## LiTlGe (F-43m)
PBEsol results
density: 7.108 g/cm³
mean distance to the nearest neighbour: 2.782 Å
lattice constant a: 6.426 Å
mean distance from the Tl site to its 4 nearest neighbours: 2.782 Å

## Ru2GeTa (P4/mmm)
r2SCAN results
net magnetic moment: 0.19 μB/atom

## BeCdSSe (P3m1), (0001) biaxial strain, ε = -0.75%
PBEsol on HSE06 bands+SOC results
electron mobility at 300 K (mean over directions): 356.1 cm²/(V s)
electron mobility at 300 K (in the strained plane, on average): 286.3 cm²/(V s)
electron mobility at 300 K (normal to the strained plane): 495.5 cm²/(V s)
hole mobility at 300 K (mean over directions): 67.70 cm²/(V s)
hole mobility at 300 K (in the strained plane, on average): 86.41 cm²/(V s)
hole mobility at 300 K (normal to the strained plane): 30.26 cm²/(V s)

## TiRhAl2 intermetallic (P3m1)
LDA results
resistivity times mean free path, ρλ (in the basal plane): 8.867 10⁻¹⁶ Ω m²
resistivity times mean free path, ρλ (along c): 12.52 10⁻¹⁶ Ω m²

## B2 LuIr
LAK results
calculated band gap: 0.00 eV

## Sn3SiO8 (Immm)
PBEsol results
volume: 11.1 Å³/atom

## 1T-SnS2, P = 1 GPa
PBE+D3 results
volume: 22.5 Å³/atom

## B11 ZrAg (P4/nmm), P = 6 GPa
r2SCAN results
density of states within about 0.2 eV of the Fermi level: 0.515 states/eV per atom
mean Fermi velocity: 5.297 10⁵ m/s
Drude plasma energy (mean over directions): 4.693 eV
Drude plasma energy (in the basal plane): 4.837 eV
Drude plasma energy (along c): 4.390 eV
resistivity times mean free path, ρλ (mean over directions): 12.81 10⁻¹⁶ Ω m²

## La2O2Te (I4/mmm), (001) biaxial strain, ε = +4.5%
HSE06@PBE results
calculated band gap: 2.94 eV

## TaRu3 intermetallic (Pm-3m)
PET-OMAD-S (machine-learned potential) results
volume: 14.3 Å³/atom

## BN (Fmm2)
GW (G0W0@PBEsol) results
calculated band gap: 4.94 eV
experimental value: BN (h-BN, P63/mmc): band gap = 6.1 eV

## Ag3In (Pmm2)
PBEsol results
density: 10.22 g/cm³
mean distance to the nearest neighbour: 2.876 Å
lattice constant a: 3.119 Å
lattice constant b: 4.698 Å
lattice constant c: 4.861 Å
mean distance from the In site to its 12 nearest neighbours: 2.940 Å

## HT-LiCoO2, +1.5% (0001) biaxial strain, out-of-plane dimension fixed
RPBE results
lowest optical phonon at the zone centre (negative if imaginary): 219.2 cm⁻¹

## CdAg intermetallic (Pm-3m)
PBEsol results
remark: without LO-TO splitting
highest zone-center phonon frequency: 138 cm-1

## wurtzite AlN (P63mc), at 1.5 GPa
PBEsol results
calculated band gap: 4.14 eV
experimental value: AlN (wurtzite, P63mc) at ambient pressure: band gap = 6.23 eV

## Cu4Br3Cl (P-43m)
PBEsol results
density: 5.238 g/cm³
mean distance to the nearest neighbour: 2.342 Å
lattice constant a: 5.516 Å
mean distance from Br to its 4 nearest neighbours: 2.422 Å
mean distance from Cl to its 4 nearest neighbours: 2.294 Å